Calculated properties

formula  space group  system  method  remark  result  experimental value
Rb$_2$ZrCl$_6$  P$\bar{3}$m1, #164  -  DFT-r2SCAN  -  density 3.015 g/cm³; mean distance to the nearest neighbour 2.720 Å; lattice constant a 7.151 Å; lattice constant c 5.905 Å; mean distance from the Zr site to its 6 nearest neighbours 2.474 Å  Rb2ZrCl6 (Fm-3m): density = 2.94 g/cm³ (298 K)
Ba2PtCuN  P4/mmm  -  DFT-PBEsol  -  density 7.520 g/cm³; mean distance to the nearest neighbour 2.567 Å; lattice constant a 5.646 Å; lattice constant c 3.791 Å; mean distance from the Pt site to its 2 nearest neighbours 1.895 Å  -
KAu$_2$  Imma, #74  -  DFT-r2SCAN  -  density 9.491 g/cm³; mean distance to the nearest neighbour 2.943 Å; lattice constant a 4.754 Å; lattice constant b 8.054 Å; lattice constant c 7.916 Å; mean distance from the Au site to its 4 nearest neighbours 2.815 Å  -
TiWSi  Pnma, #62  -  DFT-r2SCAN  -  density 9.484 g/cm³; mean distance to the nearest neighbour 2.518 Å; lattice constant a 6.713 Å; lattice constant b 3.362 Å; lattice constant c 8.060 Å; mean distance from the Ti site to its 9 nearest neighbours 2.788 Å  -
SrLaCdIn  F$\bar{4}$3m, #216  -  DFT-r2SCAN  -  density 5.920 g/cm³; mean distance to the nearest neighbour 3.457 Å; lattice constant a 7.985 Å; mean distance from the Cd site to its 8 nearest neighbours 3.457 Å  -
InAl2As2Bi  P3m1  -  DFT-r2SCAN  -  density 5.286 g/cm³; mean distance to the nearest neighbour 2.524 Å; lattice constant a 4.276 Å; lattice constant c 10.46 Å; mean distance from the Bi site to its 4 nearest neighbours 2.728 Å  -
MgZrRu$_4$  F$\bar{4}$3m, #216  +2% biaxial strain in the (001) plane  DFT-r2SCAN  -  density 8.916 g/cm³; mean distance to the nearest neighbour 2.681 Å; shortest distance from Mg to its first shell of neighbours 2.941 Å; longest distance from Mg to its first shell of neighbours 3.158 Å; strain normal to the (001) plane -2.965 %  -
Ir2RhTe3S6  C2/m  -  DFT-PBEsol  -  density 7.033 g/cm³; mean distance to the nearest neighbour 2.430 Å; lattice constant a 6.168 Å; lattice constant b 10.68 Å; lattice constant c 7.885 Å; β of the conventional cell 105.1 °  -
Mn$_2$SiSe$_4$  Cmmm, #65  -  DFT-r2SCAN  -  density 5.010 g/cm³; mean distance to the nearest neighbour 2.539 Å; lattice constant a 7.754 Å; lattice constant b 10.62 Å; lattice constant c 3.653 Å; mean distance from the Si site to its 6 nearest neighbours 2.503 Å  Mn2SiSe4 (orthorhombic, Pnma): density = 4.66 g/cm³ (X-ray density)
YNiSi  P4/nmm  -  DFT-r2SCAN  -  density 5.498 g/cm³; mean distance to the nearest neighbour 2.535 Å; lattice constant a 4.067 Å; lattice constant c 6.417 Å; mean distance from the Ni site to its 4 nearest neighbours 2.370 Å  -
Y$_3$RuAl$_3$Si$_2$  P$\bar{6}$2m, #189  -  DFT-r2SCAN  -  density 4.797 g/cm³; mean distance to the nearest neighbour 2.748 Å; lattice constant a 6.897 Å; lattice constant c 4.242 Å; mean distance from the Ru site to its 9 nearest neighbours 2.729 Å  -
NbV3Au3  P6mm  -  DFT-r2SCAN  not the ground state; doubtful  density 12.20 g/cm³; mean distance to the nearest neighbour 2.537 Å; lattice constant a 5.228 Å; lattice constant c 4.811 Å; mean distance from Nb to its nearest neighbour 2.145 Å; mean distance from V to its nearest neighbour 2.591 Å  -